Within r2SCAN + one-dimensional multiphonon theory with HSE06 coupling, an oxygen vacancy complexed with a hydrogen interstitial in monoclinic hafnium dioxide (on the O site with 3 Hf neighbours at a mean 2.08 Å, net spin 0 μB at charge +3 and 1 μB at charge +2) (remark: one charge is never the lowest (negative U); the pair isn't bound at some charges; from an extrapolated curve; other routes probably dominate; such values missed their lab check badly, and real capture can be far faster) is found to have a direct nonradiative multiphonon electron capture cross section at T = 300 K, initial charge state +3 of 4e-15 cm².
Within HISS + one-dimensional multiphonon theory with HSE06 coupling, C on Si's site next to a vacancy of N in beta-Si3N4 (space group P63/m) (on the N site with 3 Si neighbours at a mean 1.74 Å, net spin 1 μB at charge -2 and 0 μB at charge -3, in a metastable form at charge -2) (remark: it has rearranged away from the named sites; the same atoms are lower as another defect; the repulsion is overstated; depends on where the coupling is taken; such values missed their lab check badly, and real capture can be far faster) is found to have a direct nonradiative multiphonon electron capture cross section at T = 300 K, initial charge state -2 of 9.3e-24 cm².
Within HISS + one-dimensional multiphonon theory with HSE06 coupling, Fe on Si's site in 3C-SiC (space group F-43m) (net spin 3 μB at charge +1 and 4 μB at charge 0) (remark: from an extrapolated curve; such values missed their lab check badly, and real capture can be far faster) is found to have a direct MPE hole capture cross section at 300 K (initial charge 0) of 1.3e-15 cm².
A substitutional boron dopant complexed with a chromium interstitial in Si (elemental silicon) (net spin 4 μB at charge +1 and 5 μB at charge 0) was studied in HSE06 + one-dimensional multiphonon theory (remark: from an extrapolated curve; such values missed their lab check badly, and real capture can be far faster), where its direct MPE hole capture cross section at 300 K (initial charge 0) equals 5.1e-15 cm², its direct MPE hole capture cross section at 150 K (initial charge 0) equals 5.4e-15 cm², its direct MPE hole capture cross section at 450 K (initial charge 0) equals 4.7e-15 cm², its nonradiative hole capture coefficient at 300 K, direct multiphonon emission, for a centre initially in charge state 0 equals 7.9e-08 cm³/s and its local Arrhenius activation energy of the cross-section for capturing a hole at charge 0, near 300 K equals 0.00 eV.
Lanthanum replacing hafnium in ordered Hf0.5Zr0.5O2 (space group Pc) (net spin 1 μB at charge 0 and 0 μB at charge -1) was studied in HSE06 + one-dimensional multiphonon theory (remark: the same atoms are lower as another defect; the host also self-traps holes; from an extrapolated curve; near or past the s-wave limit, so it only shows fast capture; such values missed their lab check badly, and real capture can be far faster), where its direct MPE hole capture cross section at 300 K (initial charge -1) equals 1.7e-13 cm², its direct MPE hole capture cross section at 150 K (initial charge -1) equals 3.1e-13 cm², its direct MPE hole capture cross section at 450 K (initial charge -1) equals 1.2e-13 cm², its nonradiative hole capture coefficient at 300 K, direct multiphonon emission, for a centre initially in charge state -1 equals 1.3e-06 cm³/s and its local Arrhenius activation energy of the cross-section for capturing a hole at charge -1, near 300 K equals -0.02 eV.